Simulation summary

According to r2SCAN+rVV10 on rescaled rev-vdW-DF2 geometries, Mo in place of one Al atom in the top plane of the Al-terminated γ-TiAl(110) surface (indices of the four-atom cell) (remark: the same calculation in rev-vdW-DF2 missed its lab check on pure metals; the slab may have a lower magnetic state) has a substitution energy E_sub (Mo on the Al site, elemental solid reference states) of 1.64 eV and a segregation energy relative to the equivalent site 5.5 Å below the surface (negative if this site is favored) of 0.79 eV.

At the transition-state theory on r2SCAN+rVV10 (no better than guessing on published processes) level, the initial uptake of HfCl4 after the inhibitor acetic acid (100 Pa; a full layer wherever it stays) on disordered RuO2 layer on Ru(0001), with 3.8 OH per nm² (a model of ruthenium's native oxide) versus amorphous SiO2 with 4.1 OH per nm² (precursor at 10 Pa) (remark: this method missed its lab check on sticking probabilities; first steps on ideal surfaces, not a film's selectivity; one patch of a glass that a learned potential made; the slab has a lower form; this approach missed its lab check on selectivity; uptake on SiO2 may be too low; uptake on oxidised Ru is rough) shows a log10 of the uptake rate on oxidised Ru over that on SiO2 at 250 °C of 2.9.